{"formula": "Ag4 Au1 (10-11)", "sg": "R-3m", "case": "slab thickness = 4.9 Å", "xc": "DFT-r2SCAN", "E_surf [J m⁻²]": 1.0}
{"formula": "Rb2MgCl2Br2", "sg": "I4/mmm", "case": "(001) surface, 8.4 Å film", "xc": "DFT-HSE06", "E_surf [J m⁻²]": 0.1}
{"formula": "F6 K1 Rh1 (11-20)", "sg": "R-3", "case": "slab thickness = 11.2 Å", "xc": "DFT-PBEsol", "E_surf [J m⁻²]": 0.1}
{"formula": "MgPtPdAl", "sg": "F-43m", "case": "(110) surface, 4.4 Å film", "xc": "optB88-vdW", "remark": "doubtful: it includes the strain energy of another functional's geometry", "E_surf [J m⁻²]": 1.4}
{"formula": "Sc4AsSe4", "sg": "I4/m", "case": "(110) surface, 6.0 Å film", "xc": "DFT (LDA)", "remark": "doubtful: it includes the strain energy of another functional's geometry", "E_surf [J m⁻²]": 1.2}
{"formula": "La2 N3 O1 Ta1 (100)", "sg": "Immm", "case": "slab thickness = 7.9 Å", "xc": "DFT-PBEsol", "E_surf [J m⁻²]": 1.2}
{"formula": "Al1 Mn1 (110)", "sg": "Pm-3m", "case": "slab thickness = 6.2 Å", "xc": "optB86b-vdW", "remark": "doubtful: it includes the strain energy of another functional's geometry", "E_surf [J m⁻²]": 2.0}
{"formula": "BaSrSeTe", "sg": "R3m", "case": "(11-20) surface, 9.3 Å film", "xc": "DFT-PBEsol", "E_surf [J m⁻²]": 0.6}
{"formula": "Co1 Ga1 Mn1 Pt1 (110)", "sg": "F-43m", "case": "slab thickness = 4.2 Å", "xc": "HSEsol", "remark": "doubtful: it includes the strain energy of another functional's geometry", "E_surf [J m⁻²]": 1.8}
{"formula": "C1 Sb2 Ti6 (101)", "sg": "Fm-3m", "case": "slab thickness = 9.6 Å", "xc": "DFT-HSE06", "remark": "doubtful: it includes the strain energy of another functional's geometry", "E_surf [J m⁻²]": 1.5}
{"formula": "Ag1 Cd2 Ga1 Se4 (010)", "sg": "Cm", "case": "slab thickness = 4.2 Å", "xc": "DFT-HSE06", "E_surf [J m⁻²]": 0.2}
{"formula": "Na1 Rh1 Se2 (11-20)", "sg": "R-3m", "case": "slab thickness = 5.7 Å", "xc": "DFT (LDA)", "remark": "doubtful: it includes the strain energy of another functional's geometry", "E_surf [J m⁻²]": 1.0}
{"formula": "In1 Mg2 Na1 Se4 (100)", "sg": "I-42m", "case": "slab thickness = 12.5 Å", "xc": "DFT-HSE06", "E_surf [J m⁻²]": 0.6}
{"formula": "Mo2AlC", "sg": "R3m", "case": "(11-20) surface, 9.0 Å film", "xc": "MACE-MPA-0 (machine-learned potential)", "E_surf [J m⁻²]": 2.5}
{"formula": "Ag2 Au6 In1 (010)", "sg": "C2/m", "case": "slab thickness = 6.3 Å", "xc": "DFT-HSE06", "remark": "doubtful: it includes the strain energy of another functional's geometry", "E_surf [J m⁻²]": 0.9}
{"formula": "HfTaGe", "sg": "I4/mmm", "case": "(001) surface, 14.6 Å film", "xc": "DFT-HSE06", "remark": "doubtful: it includes the strain energy of another functional's geometry", "E_surf [J m⁻²]": 1.9}